Calculated properties

(101) tetragonal Ge₃La₂O₂Sc₄ surface (I4/mmm), 8.4 Å film / GGA-PBEsol / surface energy 1.3 J m-2
(11-20) hexagonal C₃Ca₃Se surface (P-6m2), 4.0 Å film / r²SCAN+D3(BJ)-ATM / surface energy 0.8 J m-2
(10-10) rhombohedral TaW₆ surface (R-3), 6.8 Å film / r²SCAN+D3(BJ) (remark: doubtful: it includes the strain energy of another functional's geometry) / surface energy 4.2 J m-2
(11-20) rhombohedral Br₂CaHg surface (R-3m), 6.2 Å film / PET-OMat-S (machine-learned potential) / surface energy 0.2 J m-2
(10-10) hexagonal Pd₂Sc₃Zn₃ surface (P-62m), 6.0 Å film / HSE (remark: doubtful: it includes the strain energy of another functional's geometry) / surface energy 1.5 J m-2
(11-20) trigonal Al₂As₂InN surface (P3m1), 5.8 Å film / LDA (remark: doubtful: it includes the strain energy of another functional's geometry) / surface energy 0.9 J m-2
TaV5W6 (Immm), (001) surface, 13.0 Å film / HSE (remark: doubtful: it includes the strain energy of another functional's geometry) / surface energy 3.4 J m-2
(11-20) trigonal AgAu₂SrZn₂ surface (P-3m1), 4.5 Å film / r²SCAN / surface energy 0.9 J m-2
(110) monoclinic O₂Pb surface (C2/m), 8.8 Å film / r²SCAN / surface energy 1.1 J m-2
RbHgBr3 (C2/m), (001) surface, 10.2 Å film / MS0 (remark: doubtful: it includes the strain energy of another functional's geometry) / surface energy 0.1 J m-2
Ta2WMo6 (C2/m), (110) surface, 8.4 Å film / r²SCAN+SOC (remark: doubtful: it includes the strain energy of another functional's geometry) / surface energy 3.4 J m-2
(100) tetragonal ClPrTe surface (P4/nmm), 6.6 Å film / GGA-PBEsol / surface energy 0.5 J m-2
(010) monoclinic AgBi₂FS₃ surface (P2₁/m), 3.9 Å film / GGA-PBEsol / surface energy 0.3 J m-2
(110) cubic MgMnPtRh surface (F-43m), 4.3 Å film / MACE-MPA-0 (machine-learned potential) / surface energy 1.4 J m-2
(110) cubic AlIrPdZr surface (F-43m), 9.0 Å film / HSE (remark: doubtful: it includes the strain energy of another functional's geometry) / surface energy 1.6 J m-2
(010) monoclinic CdMg₂O₃ surface (Cc), 10.1 Å film / MACE-MPA-0 (machine-learned potential) / surface energy 1.0 J m-2
(110) tetragonal Al₃CuPd₂ surface (P4/mmm), 8.6 Å film / r²SCAN / surface energy 1.2 J m-2
(110) tetragonal Al₃CoRh₂ surface (P4/mmm), 8.3 Å film / vdW-DF2 (remark: doubtful: it includes the strain energy of another functional's geometry) / surface energy 1.4 J m-2
TlO3Cl (R3m), (11-20) surface, 11.9 Å film / GAM (remark: doubtful: it includes the strain energy of another functional's geometry) / surface energy 0.1 J m-2
Sn6SSe5 (C2/m), (010) surface, 12.6 Å film / LDA (remark: doubtful: it includes the strain energy of another functional's geometry) / surface energy 0.5 J m-2
Rh2Au3Zn4 (P-3m1), (10-10) surface, 14.8 Å film / HSE (remark: doubtful: it includes the strain energy of another functional's geometry) / surface energy 1.5 J m-2
(11-20) trigonal Ga₂Si₂Sr surface (P-3m1), 4.2 Å film / r²SCAN / surface energy 0.7 J m-2
(110) cubic PbPd₂Sc surface (Fm-3m), 7.0 Å film / HSE (remark: doubtful: it includes the strain energy of another functional's geometry) / surface energy 1.1 J m-2
(010) orthorhombic BW₃ surface (Cmcm), 9.2 Å film / r²SCAN / surface energy 3.3 J m-2